{"formula": "MgCd3S4", "sg": "R3m", "case": "+0.8% uniaxial strain along [0001]", "xc": "PBEsol", "theoretical direct band gap [eV]": 1.322}
{"formula": "tetragonal Ta2V2TiC5", "sg": "I4/mmm", "xc": "PBEsol", "density of states within about 0.2 eV of the Fermi energy [states/eV per atom]": 0.477}
{"formula": "W3MoSe6Te2", "sg": "Pmm2", "case": "+1% uniaxial strain along [001]", "xc": "PBE+D3(BJ)", "lattice constant a [Å]": 3.331, "b lattice parameter [Å]": 13.06, "cell parameter along the c axis [Å]": 5.827, "density [g/cm^3]": 9.017, "average nearest-neighbor distance ⟨dNN⟩ [Å]": 2.568, "shortest W–X distance (X in the first shell) [Å]": 2.535}
{"formula": "Sb2S3", "case": "2D form", "xc": "PBEsol", "lattice constant a [Å]": 3.865, "average nearest-neighbor distance ⟨dNN⟩ [Å]": 2.696, "thickness t measured between outermost atomic centres [Å]": 6.470, "shortest S–X distance (X in the first shell) [Å]": 2.654, "longest S–neighbour distance in the first coordination sphere [Å]": 2.866}